First-principles data

rev-vdW-DF2 gives HMe-amd adsorbed on Al/Cu-terminated θ-CuAl2(101) (HMe-amd: N,N'-dimethylacetamidine) (remark: this method missed its lab check on binding energies) a harmonic free energy of adsorption at 10 Pa and 200 °C of -0.11 eV, a harmonic free energy of adsorption at 10 Pa and 300 °C of 0.17 eV and a harmonic free energy of adsorption at 10 Pa and 400 °C of 0.44 eV.

r2SCAN+rVV10//rev-vdW-DF2 gives cyclo[CH2CH2CH2CH2CH2CH2CH2CH2]* on Al/Cu-terminated η2 CuAl (001) (cell axes b < c < a) (remark: the same calculation in rev-vdW-DF2 missed its lab check on binding energies) a harmonic free energy of adsorption at 10 Pa and 200 °C of 0.60 eV, a harmonic free energy of adsorption at 10 Pa and 300 °C of 0.84 eV and a harmonic free energy of adsorption at 10 Pa and 400 °C of 1.08 eV.

r2SCAN+rVV10//rev-vdW-DF2 gives Al(C2H5)2(dmap) adsorbed on Al-terminated NiAl(100) (dmap: 1-dimethylamino-2-propoxide) (remark: the same calculation in rev-vdW-DF2 missed its lab check on binding energies) a harmonic free energy of adsorption at 10 Pa and 200 °C of -0.98 eV, a harmonic free energy of adsorption at 10 Pa and 300 °C of -0.67 eV and a harmonic free energy of adsorption at 10 Pa and 400 °C of -0.36 eV.

RPBE//rev-vdW-DF2 gives adsorbed AlFI2 on Al-terminated Ni2Al3(10-11) (remark: the same calculation in rev-vdW-DF2 missed its lab check on binding energies) a harmonic free energy of adsorption at 10 Pa and 200 °C of -0.62 eV, a harmonic free energy of adsorption at 10 Pa and 300 °C of -0.36 eV and a harmonic free energy of adsorption at 10 Pa and 400 °C of -0.09 eV.

r2SCAN+rVV10//rev-vdW-DF2 gives AlCl2I adsorbed on Al-terminated D023-ZrAl3(110) (remark: the same calculation in rev-vdW-DF2 missed its lab check on binding energies) a harmonic free energy of adsorption at 10 Pa and 200 °C of -1.12 eV, a harmonic free energy of adsorption at 10 Pa and 300 °C of -0.85 eV and a harmonic free energy of adsorption at 10 Pa and 400 °C of -0.59 eV.